Calculated properties

HSE06 run on wurtzite AlN in P63mc, C on N's site next to a vacancy of N, charge +3, spin 1/2, about Cs symmetry, nucleus: Al with 3 N at 1.88 to 1.89 Å and 1 C at 1.93 Å, 1.93 Å from the atom with the most spin (remark: the isotropic part lacks core polarization) finished: aluminum-27 A-tensor principal value closest to zero = -25.1 MHz, intermediate-magnitude principal value of the ²⁷Al hyperfine tensor = -25.4 MHz, largest-magnitude principal value of the ²⁷Al hyperfine tensor = -25.9 MHz
r²SCAN-D4//ωB97X-D3(BJ) run on ionizing collision of an electron with a free GaF2Cl molecule producing GaF2 + Cl⁺ + 2e (remark: not checked against measurements) finished: thermodynamic threshold (T = 0 K) = 17.09 eV
HSE06 ΔSCF on r²SCAN+rVV10 geometries run on bare a-InGaZnO4, Si atom (in Cl2HSi; bonded to H and 2 Cl, and to O of the surface) of reacted SiHCl3 (split into Cl2HSi (on O and Zn) and Cl (on Ga)), θ = 0.86 nm⁻² (remark: not checked against measurements; one small patch, and a learned potential made the glass; other products may be lower) finished: Si 2p3/2 core-electron binding energy shift (ΔCEBE) from Si attached to H and 3 Cl in gaseous SiHCl3 = -0.83 eV
r²SCAN run on ordered Ga0.125Al0.875N in Cm, Cd_Al, ordered alloy, Wyckoff position 2a, coordinated by 4 N at an average distance of 1.90 Å finished: Bader charge of the Cd atom in charge state -1 = 0.96 e
RPBE//r²SCAN+rVV10 run on bare Cu(100), inhibitor layer of aniline (bound by aniline → C6H6N* + ½ H2), 1.01 nm² cell (remark: r2SCAN+rVV10 missed its lab check on layers' densities and losses) finished: saturation coverage θ_sat (filled until no sites remain or further molecules gain over 0.6 eV less than the first) = 3.9 molecules per nm²
TASK run on Li in Fm-3m (remark: not checked against measurements) finished: ρ₀λ product (constant mean free path approximation) = 9.64 ×10⁻¹⁶ Ω m²
transition-state theory on r²SCAN on r²SCAN+rVV10 geometries run on hydrogen-free silicon oxycarbide glass with 9 atomic percent carbon (simulated as Si42C10O64), one CH4 molecule (remark: not checked against measurements; the glass is a bond-switching model; uncertain by an order of magnitude or more; a real film may be far more permeable) finished: log10 of the permeation coefficient in mol/(m·s·Pa) (low-pressure limit, 200 °C, median of 5 cells) = -32.0, log10 of the permeation coefficient in mol/(m·s·Pa) (low-pressure limit, 400 °C, median of 5 cells) = -27.0, log10 of the permeation coefficient in mol/(m·s·Pa) (low-pressure limit, 900 °C, median of 5 cells) = -21.9
B2GP-PLYP-D3(BJ)//ωB97X-D3(BJ) run on process RuS3(g) + e⁻ → RuS2⁺(g, rearranged) + S(g) + 2e⁻ (remark: not checked against measurements; the double hybrid and the other functionals disagree) finished: thermodynamic threshold (T = 0 K) = 13.16 eV
scalar-relativistic CCSD(T) run on pair of neutral Na and Sn atoms in vacuum, zero of energy at infinitely separated atoms, lowest electronic state obtained (remark: not checked against measurements) finished: pair potential V(r) at r = 1.2 Å = 40.27 eV, pair potential V(r) at r = 1.3 Å = 26.74 eV, pair potential V(r) at r = 1.4 Å = 18.17 eV, pair potential V(r) at r = 1.5 Å = 12.57 eV, pair potential V(r) at r = 1.6 Å = 8.757 eV, pair potential V(r) at r = 1.8 Å = 4.108 eV
r²SCAN run on wurtzite ZnO in P63mc, Na on Zn's site next to a vacancy of O, charge -1 (remark: the vacancy's electrons may be shared out unevenly) finished: ⟨q_Bader⟩ over 3 Zn atoms at 2.3 Å from the defect centre = 0.86 e, ⟨q_Bader⟩ over 3 O atoms at 2.7 Å from the defect centre = -1.30 e, QTAIM charge of a single O atom 2.9 Å away from the defect centre = -1.28 e, ⟨q_Bader⟩ over 4 O atoms at 3.3 Å from the defect centre = -1.27 e, ⟨q_Bader⟩ over 2 Zn atoms at 3.4 Å from the defect centre = 1.26 e, ⟨q_Bader⟩ over 2 O atoms at 3.8 Å from the defect centre = -1.27 e
r²SCAN+rVV10 run on free-standing HfO2 slab (parent phase: polar orthorhombic Pca21, orientation: (011), cation layers: 7), uncapped clean surfaces, c-axis polar (remark: not checked against measurements; it may have no barrier to the lower form; only metastable) finished: polar displacement in the middle of the film as a fraction of the bulk value, along the bulk displacement direction = 69 %, magnitude of the in-plane cation–anion polar displacement at the film center = 0.210 Å, polar cation shift u_⊥ w.r.t. anions (film center, toward the + face) = 0.073 Å
ωB97X-D3(BJ) run on gaseous WEtCl5⁻, doublet, anion of: pentachloro(ethyl)tungsten finished: ∠(Cl–W–Cl)_max = 180 °